Calculations on In2AlGaPAs3 (Cm) with WC (remark: doubtful: it includes the strain energy of another functional's geometry) yield an enthalpy of mixing ΔH_mix from the Fmm2 end members In2Al2PAs3 and In2Ga2PAs3 of 1.228 meV per atom.